Calculations on niobium replacing tellurium ($\mathrm{Nb_{Te}}$) in a sheet of ZrTeS$_{4}$ (substitution level 1/6) with DFT-r2SCAN yield a net μ$_{spin}$ per cell of 1 μ_B and a largest local magnetic moment (spin contribution) of 0.583 μ_B.

Calculations on arsenic replacing selenium ($\mathrm{As_{Se}}$) (site 2 of 5) in In$_{7}$GaTe$_{3}$Se$_{5}$ [P3m1] (substitution level 1/15) with rVV10 (remark: doubtful) yield a net μ$_{spin}$ per cell of 0.332 μ_B and a largest local magnetic moment (spin contribution) of 0.049 μ_B.